Computed values

r2SCAN+rVV10, against HSE06's band edges run on AsB2P (P3m1, No. 156), H_i finished: defect's donor level, below the conduction-band bottom = 1.30 eV, defect's acceptor level, above the valence-band top = 0.53 eV, defect's deepest level, from the nearer band edge = 0.53 eV, formation energy of interstitial H⁺ at the valence-band top = 2.83 eV
HSE06, as a correction to r2SCAN+rVV10 run on Ag2Cs3LiS2Te (Cmcm, No. 63), (130) surface finished: ionisation energy by HSE06 = 3.20 eV, electron affinity by HSE06 at the most stable face = 1.28 eV
DFT (r2SCAN) run on Ca12CoMn3O48Zr16 (P1, No. 1) (remark: the magnetic order is undecided) finished: largest atomic moment = 4.18 μB, magnetisation = 0.09 T, lead of parallel spins over the best other order = -3 meV per magnetic atom
DFT (r2SCAN) run on AlGaGeN4Zn (P2_1, No. 4) finished: net moment = 0.00 μB per atom
DFT (r2SCAN) run on Ge2Hf2Ti (P4/mbm, No. 127) finished: largest atomic moment = 0.79 μB, magnetisation = 0.00 T, size of the spin polarisation at Fermi level = 0.00 %, lead of parallel spins over the best other order = -55 meV per magnetic atom
DFT (r2SCAN) run on Au3OsPd8Sn12 (P2/m, No. 10) finished: net moment = 0.00 μB per atom
r2SCANh run on Cu5InSe8Si2 (P1, No. 1) finished: energy of formation = -0.44 eV per atom
DFT (r2SCAN) run on C3Hf4K2O6Zr2 (C2/m, No. 12) finished: energy of formation = -2.34 eV per atom
r2SCAN+rVV10 run on Al2GaV (I4/mmm, No. 139) finished: density = 5.05 g/cm³, energy above competing phases = 90 meV/atom, cohesive energy = 4.09 eV/atom, states at Fermi level = 0.46 per eV per atom
DFT (r2SCAN) run on Fe4Pd4B (I4/mmm) finished: net moment = 1.43 μB per atom
r2SCAN+U run on Mg2VO5 (Pnnm) finished: density = 2.79 g/cm³, energy above competing phases = 117 meV/atom
DFT (r2SCAN) run on NaO24TcY11Zr3 (P1, No. 1) finished: energy above competing phases = 103 meV/atom, cohesive energy = 7.00 eV/atom
RPBE run on IrInSn (F-43m), (111) surface finished: adsorption energy of H by RPBE = -0.28 eV
RPBE run on Ir2Te3 (R-3c), (01-12) surface, slab: large finished: adsorption energy of Cl by RPBE = -0.33 eV, adsorption energy of F by RPBE = 0.33 eV, adsorption energy of Cl less that of F by RPBE = -0.67 eV
DFT (r2SCAN) run on Ga2IrLaNi (P4/nmm, No. 129), (001) surface finished: adsorption energy of whole CH4 in r2SCAN = -0.15 eV
hybrid DFT (HSE06) run on Ba2CaO6 (C2/c, No. 15) finished: theoretical least direct gap = 3.89 eV, theoretical band gap with spin-orbit coupling = 3.89 eV